Calculations on a (010)-oriented film of IrCo (~8 Å slab cut parallel to {0001} of the hexagonal parent structure, with Ni occupying the outermost Co sites) with r2SCAN yield a density of electronic states g(E) within roughly 0.2 eV on either side of the Fermi level of 1.193 states/eV per atom, a spin polarisation near the Fermi level of -5.69 % and a largest on-site spin moment of 1.968 Bohr magnetons.
Calculations on RuCu5 in #12 with optB88-vdW yield a density of electronic states g(E) within roughly 0.2 eV on either side of the Fermi level of 0.457 states/eV per atom.
With SG4, we obtain for AgGa3Al in #186 (remark: doubtful) a density of electronic states g(E) within roughly 0.2 eV on either side of the Fermi level of 0.338 states/eV per atom.
With HISS, we obtain for the (101) face of Mn3B2 in #127 (slab thickness = 3.8 Å) a density of electronic states g(E) within roughly 0.2 eV on either side of the Fermi level of 0.233 states/eV per atom, a spin polarisation near the Fermi level of 20.50 % and a largest on-site spin moment of 3.897 Bohr magnetons.